According to transition-state theory with Eckart tunneling on ωB97M-V//ωB97X-D3(BJ), the gas-phase conversion of Ga(CH3O)(CH3)2 to Ga(CH3O)2(CH3) via protonolysis by CH3OH with release of CH4 (remark: this method missed its lab check on rates) has a log10(k_∞/k_coll) at 100 °C of -12.2, a log10(k_∞/k_coll) at 200 °C of -10.8, a log10(k_∞/k_coll) at 300 °C of -9.9 and a log10(k_∞/k_coll) at 400 °C of -9.2.
At the ωB97X-D3(BJ) level, the TS of the ligand exchange AlH2F(g) + SiH4(g) → AlH3(g) + SiH3F(g) (singlet reaction channel) shows a breaking Al–F bond length of 1.82 angstrom, an Al–F Mayer BO (bond being broken) of 0.57, a breaking Si–H bond length of 1.74 angstrom, a Si–H Mayer BO (bond being broken) of 0.46, an incipient Al–H bond distance of 1.69 angstrom and an Al–H Mayer bond order (forming bond) of 0.49.
According to r2SCAN with a full core hole, an O atom (of a hydroxyl; neighbours In at 2.26 Å (which has 6 O), In at 2.30 Å (5 O), In at 2.33 Å (6 O); H at 1.007 Å; 1.01 Å from the defect) at interstitial H (charge +1; as a hydroxyl; nearest metals In at 2.6 Å, In at 2.7 Å, In at 2.8 Å, In at 2.9 Å and In at 3.0 Å) in a-InZnO (In:Zn = 5:1) (remark: such values missed their lab check; a learned potential made the glass) has an O K-edge XAS onset shift vs. the same atom in the defect-free structure of 1.88 eV and an O K-edge XAS centroid shift vs. the same atom in the defect-free structure of 1.28 eV.
At the HSE06 on r2SCAN geometries level, an O atom (neighbours Ga at 1.78 Å (which has 4 O), Ga at 1.84 Å (4 O), In at 2.25 Å (6 O); 3.31 Å from the defect) at an O vacancy holding one H (charge -1; as H on metal; the missing O was bonded to 3 Ga; nearest metals Ga at 2.0 Å, Ga at 2.0 Å, Ga at 2.6 Å, In at 3.2 Å and Ga at 3.3 Å) in a-InGaO (In:Ga = 1:2) (remark: such values missed their lab check; a learned potential made the glass; metals trap two of the electrons, and in HSE06 such forms are almost never as stable as charge +1) shows a ¹⁷O QCC (C_Q) of -4.22 MHz and a quadrupole asymmetry parameter η of 0.86.